When AlCdBO4 (I-4, tetragonal) is calculated with r2SCAN meta-GGA, the electronic dielectric constant is 3.07, the min. optical phonon freq. (Γ point) is 132 cm⁻¹ and the maximum zone-center phonon frequency with LO-TO splitting is 1072 cm⁻¹.